At the r2SCAN level, FeRhSb in F-43m shows a maximum atomic magnetic moment μ<sub>max</sub> of 3.43 μB, a spontaneous magnetization of 0.84 T, a magnitude of the spin polarization at the Fermi level of 9 % and a lowest energy among non-FM spin configurations, referenced to FM of 19 meV per magnetic atom.
At the r2SCAN level, ThCoIrSi<sub>2</sub> in P4/nmm shows a ΔH<sub>f</sub> of -0.9 eV atom⁻¹.
At the r2SCAN level, CePtSi in P6<sub>3</sub>/mmc shows a magnetization M of 0.0 μ_B/atom.
According to HSE06, BeGeN<sub>2</sub> in Pna2<sub>1</sub> has a V/N of 9 A^3/atom.
According to r²SCAN0, SrSiF<sub>6</sub> in R-3m has a V/N of 11 A^3/atom.
According to r²SCAN+rVV10, ScSeI in Pmmn has a reaction energy for release of solid iodine of 1.26 eV per I atom and a mass fraction released as I in the first step of 12.6 %.
At the GW (G0W0 from r²SCAN) level, berlinite (AlPO4) in P3121 shows a calculated electronic band gap of 9.7 eV. In experiments on AlPO4 (phase not stated), the optical gap is 8.1 eV.
According to a fit to the RPA's screening (on r²SCAN's bands), RbPF<sub>6</sub> in R-3 has a screening wavenumber of 1.52 Å⁻¹.